MgHg2Se2Te (space group Imm2)
functional: PET-OMat-S (machine-learned potential)
bulk modulus: 38 GPa

tetragonal Cs₂SnCl₂I₂ (space group I4/mmm)
functional: HISS+SOC
bulk modulus: 14 GPa

orthorhombic MgZnAl (space group Cmcm)
functional: GGA-PBEsol
bulk modulus: 60 GPa

Si3GeN4 (space group Pm)
functional: GGA-PBEsol
bulk modulus: 124 GPa

trigonal CsZnScF₆ (space group P312)
functional: GGA-PBEsol
bulk modulus: 32 GPa

orthorhombic YSc₂GaN₄ (space group Cmmm)
functional: GGA-PBEsol
bulk modulus: 196 GPa

orthorhombic AgCu₂Al (space group Pmm2)
functional: PET-OMat-S (machine-learned potential)
bulk modulus: 114 GPa

Mg5ZnS2Te4 (space group Cm)
functional: PET-OMat-S+D3(BJ) (machine-learned potential)
bulk modulus: 44 GPa

trigonal KLiBeTe₂ (space group P3m1)
functional: LDA+U
bulk modulus: 32 GPa

rhombohedral NaIrSe₂ (space group R3̄m)
functional: PET-OMat-S+D3(BJ) (machine-learned potential)
bulk modulus: 68 GPa

ScZr2Al (space group P4/mmm)
functional: LDA
bulk modulus: 94 GPa

orthorhombic Sr₆Mg₃Zn₂Cu (space group Cmmm)
functional: PET-MAD-S 1.6 (machine-learned potential)
bulk modulus: 24 GPa

D022 WNi₃
functional: HSE06
bulk modulus: 275 GPa

Rb2NaZnF6 (space group Fm-3m)
functional: GGA-PBEsol
bulk modulus: 43 GPa

AgCu6In (space group P-6m2)
functional: PET-OMAD-S (machine-learned potential)
bulk modulus: 131 GPa

orthorhombic MoW₂N₆ (space group C222)
functional: BEEF-vdW
bulk modulus: 99 GPa

rhombohedral MgZnSeTe (space group R3m)
functional: GGA-PBEsol
bulk modulus: 49 GPa

NiLa3O (space group Pm-3m)
functional: HSE12s
bulk modulus: 70 GPa

monoclinic ScAl₃GeO₈ (space group Cm)
functional: GGA-PBEsol
bulk modulus: 167 GPa

trigonal In₂Bi₂Se₅ (space group P3̄m1)
functional: LDA
bulk modulus: 53 GPa

Ni4Cu3 (space group R3)
functional: GGA-PBEsol
bulk modulus: 203 GPa

B1 beryllium telluride
functional: GGA-PBEsol
bulk modulus: 73 GPa
experiment: BeTe (F-43m): bulk modulus 66.8 GPa

tetragonal Cs₂TiBr₄Cl₂ (space group I4/mmm)
functional: optB88-vdW
bulk modulus: 15 GPa

tetragonal Cu₂NiI₄ (space group I4̄2m)
functional: MACE-MPA-0 (machine-learned potential)
bulk modulus: 18 GPa

tetragonal La₂YInN (space group P4/mmm)
functional: PET-OMAD-S (machine-learned potential)
bulk modulus: 72 GPa

rhombohedral CrSnS₂ (space group R3̄m)
functional: GGA-PBEsol
remark: not the ground state
bulk modulus: 69 GPa

cubic TaCr₂Mn (space group F4̄3m)
functional: HSE06
bulk modulus: 259 GPa

Sc2PtAg (space group P4/mmm)
functional: PET-OMat-S (machine-learned potential)
bulk modulus: 98 GPa

orthorhombic CaAuSi (space group Pmma)
functional: PET-OMAD-S (machine-learned potential)
bulk modulus: 69 GPa

WPt5 (space group P-62m)
functional: r²SCAN
bulk modulus: 294 GPa

triclinic GaB₄As₂P₂Sb (space group P1)
functional: PET-OMAD-S (machine-learned potential)
bulk modulus: 122 GPa

A15 Mo₃Pt (space group Pm3̄n)
functional: GGA-PBEsol
bulk modulus: 292 GPa